First-principles data

oxygen (O) in C2/m, monoclinic (at 4.5 gigapascals) was studied in r2SCAN (remark: doubtful), where its electron effective mass equals 1.25 m0. Ge4SSe3 in Pm (+2% uniaxial strain along [010], other dimensions held) was studied in mBJ (remark: doubtful), where its electron effective mass equals 0.32 m0. Zn3InBiSe6 in R3 was studied in PBEsol, where its electron effective mass equals 0.20 m0. Within mBJ, Cd2Pb2S2SeTe in Amm2 (on the lattice of Cd2Hg2S2SeTe) is found to have an electron effective mass of 0.39 m0. RbBrCl2 in R-3m, rhombohedral (under biaxial strain of -1% in the (0001) plane) was studied in LDA, where its electron effective mass equals 0.91 m0. Au2ZnSiSeTe3 in P1, triclinic was studied in r2SCAN, where its electron effective mass equals 0.30 m0. Within SCAN, ordered HfGe0.5Si0.5O4 in I-4, tetragonal (under biaxial strain of +0.5% in the (001) plane) is found to have an electron effective mass of 1.40 m0. BaAlBO3F2 in P63/m was studied in LMBJ, where its electron effective mass equals 1.33 m0. Within WC, Xe in Im-3m is found to have an electron effective mass of 0.46 m0. Within mBEEF, Cs2NaYbCl6 in Fm-3m is found to have an electron effective mass of 1.55 m0. strontium yttrium sodium selenide (SrYNaSe3) in Cmcm, orthorhombic was studied in r2SCAN, where its electron effective mass equals 0.53 m0. beta-KrF2 in P42/mnm (at 3 GPa) was studied in HSE06+D3, where its electron effective mass equals 0.98 m0. chalcopyrite cadmium silicon arsenide (ε_[001] = -1%, uniaxial) was studied in r2SCAN, where its electron effective mass equals 0.08 m0. C22H18O2 in P-1, triclinic (at 2 gigapascals) was studied in rVV10 (remark: doubtful), where its electron effective mass equals 4.89 m0. thallium yttrium bismuth sulfide (Tl2YBiS4) in P2/m, monoclinic was studied in mBJ, where its electron effective mass equals 0.29 m0. Ca2TeF2 in P-3m1, trigonal was studied in LDA, where its electron effective mass equals 0.53 m0. Cu2HgZrS2Te2 in C2, monoclinic was studied in PBEsol (remark: doubtful: the gap is so narrow that the bands may be inverted), where its electron effective mass equals 0.33 m0. Cd6S2SeTe3 in Cm, monoclinic (under biaxial strain of +1% in the (001) plane) was studied in r2SCAN, where its electron effective mass equals 0.10 m0. AcLaTl2Te3Se in C2/m was studied in r2SCAN, where its electron effective mass equals 0.77 m0. thoreaulite (Ta2SnO6) (-4.5% biaxial strain in (010), no Poisson relaxation) was studied in HSE06 (remark: doubtful), where its electron effective mass equals 1.57 m0. As measured, SiO2 (amorphous) has an electron mass of 0.5 m_e (film, tunnelling effective mass, thermally grown thin oxide, Fowler-Nordheim tunnelling). Within r2SCAN, SiO2 in P6322 (-2.4% uniaxial strain along [11-20], other dimensions held) is found to have an electron effective mass of 0.56 m0. Within rVV10, C7H3F2P in P21/m, monoclinic is found to have an electron effective mass of 2.45 m0. ordered Mg0.25Zn0.75HfN2 in C2, monoclinic was studied in r2SCAN, where its electron effective mass equals 0.65 m0. AsOF in P21, monoclinic (under biaxial strain of -1% in the (010) plane) was studied in AK13, where its electron effective mass equals 1.42 m0.